Computed values

cubic MgRbF3 (at 300 K) was studied in DFT-r2SCAN, where its frequency below which heat is carried in 100 nm grains (50%) equals 164 cm-1 and its frequency below which heat is carried in 100 nm grains (90%) equals 302 cm-1.
Gd2W3O12 (C2/c) (at 600 K) was studied in DFT-r2SCAN, where its frequency below which heat is carried in 100 nm grains (50%) equals 48 cm-1 and its frequency below which heat is carried in 100 nm grains (90%) equals 670 cm-1.